DFT results

Formula	Space group	Functional	Surface energy of the lowest termination of the easiest face [J/m²]	Work function of the lowest termination of the easiest face [eV]
Hf₆BeSb₂	#189	r²SCAN+rVV10	1.60	4.07